Simulation summary

| crystal | space group | case | method | formation energy [eV/atom] | experimental value |
|---|---|---|---|---|---|
| Co3Fe6Ga3O16 | Pm | - | r2SCAN+U | -1.7 | - |
| Na2Tl4(CO3)3 | Cm | - | r2SCAN | -1.4 | - |
| Cr7WO12 | R-3 | - | r2SCAN+U | -2.3 | - |
| BaSr4S5 | P4/mmm | - | r2SCANh | -2.5 | - |
| Li3MnO4 | Pmn2_1 | - | PBE | -1.9 | - |
| Ca2ScCAs | P4/mmm | - | r2SCAN | -0.7 | - |
| BaPtF6 | R-3 | - | PBE | -2.4 | - |
| CuGaBr4 | I-4 | - | r2SCAN | -0.8 | - |
| CoFeS4 | P21/c | - | r2SCAN | -0.5 | - |
| AcCoO3 | Imma | - | r2SCAN+U | -2.5 | - |
| LuTlH3 | Pm-3m | - | r2SCAN | 0.6 | - |
| NiAu2GeO4 | P2/m | - | r2SCAN+U | -1.1 | - |
| Na3SbSe3 | Pm-3m | - | r2SCAN+rVV10 | -0.9 | - |
| Cs4Sn3I12 | Im-3m | - | r2SCAN+rVV10 | -1.0 | - |
| Y2UO6 | P-3m1 | - | r2SCAN | -3.7 | - |
| As2Se3 | C2 | - | rev-vdW-DF2 | -0.1 | As2Se3 (phase not stated): formation enthalpy = -103 kJ/mol, or -0.2135 eV/atom (single crystal, 298.15 K, uncertainty 21 kJ/mol, direct synthesis calorimetry) |
| Li3Mn3BiAs2 | P-62m | - | r2SCAN | -0.5 | - |
| SrFeO4 | I41/amd | - | PBE | -1.7 | - |
| Sc3Pd2CuAl3 | P-62m | - | r2SCAN | -0.8 | - |
| LiTaN2 | R-3m | - | r2SCAN+rVV10 | -1.3 | - |
| Ti2CN | I41/amd | no spin | r2SCAN | -1.5 | - |
| Ta4Nb2FeNi2 | I4/mcm | - | r2SCAN | -0.1 | - |
| NbVF6 | R-3 | - | r2SCAN+rVV10 | -3.2 | - |
| Fe5CoB2 | C2/m | - | r2SCAN | -0.2 | - |
| NaLi2Sc3F12 | P3 | - | r2SCAN | -3.8 | - |
| Ba3Ti3O6(BO3)2 | P-62m | - | PBE | -2.9 | - |
| K5NaP2 | P-6m2 | - | r2SCAN+rVV10 | -0.4 | - |
| PBr4 | R-3m | - | r2SCAN+D4 | -0.3 | - |
| La4NiSnSb3 | Immm | - | r2SCAN | -1.2 | - |
| Pt5CrO12 | P2/m | - | r2SCAN | -0.8 | - |
| YNi4Hg | F-43m | - | r2SCAN | -0.3 | - |
| EuCuO2 | R-3m | - | PBE | -2.0 | - |